Calculated properties

an N dangling bond (backed by three Ga) near the interface of SiO2 on the polar faces of GaN (0.9 Å into the GaN from interface 2, the N face, (000-1), of GaN against SiO2, total charge 0, reaction: N-H + H′2 → N-H′ + HH′) was studied in RPBE (remark: one path at one site in one model; not checked against measurements), where its energy of the initial state with respect to a lone neutral passivated site and a free H2 molecule equals 0.20 eV, its saddle-point energy measured from the neutral passivated site and a gas-phase H2 molecule at infinite separation equals 2.84 eV and its energy of the final configuration relative to an isolated uncharged passivated centre and one H2 molecule in vacuum equals 0.20 eV.
Within DFT-HSE06, dangling bond on a silicon atom with two Si and one O nearest neighbors, in the vicinity of the HfSiO4/Si(001) interface (0.6 Å into the Si from interface 2, the lower (001) face of Si against HfSiO4, total charge 0, reaction: Si-H + H′2 → Si-H′ + HH′) (remark: one path at one site in one model; this method missed its lab check) is found to have an energy of the initial state with respect to a lone neutral passivated site and a free H2 molecule of 0.23 eV, a saddle-point energy measured from the neutral passivated site and a gas-phase H2 molecule at infinite separation of 2.25 eV and an energy of the final configuration relative to an isolated uncharged passivated centre and one H2 molecule in vacuum of 0.22 eV.